Simulation summary

Task: estimate the r2SCAN+rVV10 result for Hf<sub>2</sub>Pt<sub>6</sub>Sr<sub>3</sub>Ti (Cmmm, No. 65) (remark: doubtful: it includes the strain energy of another functional's geometry).
Answer: ΔH<sub>mix</sub> relative to SrHfPt<sub>2</sub> (P4/mmm) and SrTiPt<sub>2</sub> (P4/mmm) 3.648 meV/atom